Calculated properties

| compound | space group | case | method | result | measured |
|---|---|---|---|---|---|
| CsBrF₆ | R-3, #148 | gap: own, wavelength: 589, thickness: 500 | r2SCAN+rVV10 with independent particles and r2SCAN+rVV10's gap, at 589 nm | refractive index at 589 nm (for photon energies below the direct gap) 1.87; refractive-index anisotropy Δn at 589 nm (when below the direct energy gap) 0.001 | - |
| KBF₄ | I-42m, #121 | - | r2SCAN+rVV10 | ΔH_f -3.3 eV per atom | KBF4 (Pnma): formation enthalpy -1887 kJ/mol (single crystal, 298 K, reaction calorimetry) |